{"compound": "InGa2Al3Sb6", "space_group": "R3, No. 146", "method": "PBEsol", "remark": "doubtful: the gap is so narrow that the bands may be inverted", "hole mass (harmonic mean over directions) [m_e]": 0.090}
{"compound": "Cd4AtCl7", "space_group": "P1", "method": "HISS+SOC", "hole mass (harmonic mean over directions) [m_e]": 2.034}
{"compound": "RbK3Na2Li2Te4", "space_group": "Fmm2", "method": "PBEsol", "remark": "doubtful", "hole mass (harmonic mean over directions) [m_e]": 0.663}
{"compound": "Fr2PtH2", "space_group": "I4/mmm, No. 139", "method": "r2SCAN+SOC", "hole mass (harmonic mean over directions) [m_e]": 2.670}
{"compound": "GeSiO4", "space_group": "Pmmm, No. 47", "method": "LAK", "hole mass (harmonic mean over directions) [m_e]": 1.335}
{"compound": "Rb2K2Zn2SiGe", "space_group": "Amm2", "method": "HSE06", "hole mass (harmonic mean over directions) [m_e]": 1.036, "energy of mixing from RbKZnGe and RbKZnSi in the Amm2 structure [meV/atom]": -0.033}
{"compound": "MgBeHg6S8", "space_group": "F-43m", "method": "HSE06", "hole mass (harmonic mean over directions) [m_e]": 0.373, "energy of mixing from BeHg3S4 and MgHg3S4 in the P-43m structure [meV/atom]": 16.73}
{"compound": "NaTaBr6", "space_group": "C2/m, No. 12", "system": "nanosheet, number of layers: 2", "method": "HISS+SOC", "remark": "doubtful", "hole mass (harmonic mean over directions) [m_e]": 2.667}
{"compound": "Ag3VS3Se", "space_group": "R3m", "method": "TASK", "hole mass (harmonic mean over directions) [m_e]": 0.747, "median energy of the optical transitions [eV]": 4.222}
{"compound": "NaBH3", "space_group": "P-1", "method": "r2SCAN+D3(BJ)", "hole mass (harmonic mean over directions) [m_e]": 1.375}
{"compound": "Ba2Sr4Te5S", "space_group": "P-1", "method": "GAM", "hole mass (harmonic mean over directions) [m_e]": 0.439, "energy of mixing from BaSr2S3 and BaSr2Te3 in the C2/c structure [meV/atom]": 28.75}
{"compound": "Mg4TaNbO9", "space_group": "P3c1, No. 158", "method": "PBEsol", "remark": "doubtful", "hole mass (harmonic mean over directions) [m_e]": 2.751}
{"compound": "Sn2PtS2Se4", "space_group": "Cm, No. 8", "method": "GLLB-SC", "remark": "doubtful", "hole mass (harmonic mean over directions) [m_e]": 0.683}
{"compound": "Na2CaMgBr6", "space_group": "R3, No. 146", "method": "PBEsol", "hole mass (harmonic mean over directions) [m_e]": 0.893}
{"compound": "Ca2MnBr6", "space_group": "C2/m, No. 12", "method": "LDA+U", "remark": "doubtful", "hole mass (harmonic mean over directions) [m_e]": 1.429}
{"compound": "At2Br", "space_group": "C2, No. 5", "method": "HSE06+D3(BJ)", "remark": "doubtful", "hole mass (harmonic mean over directions) [m_e]": 0.585}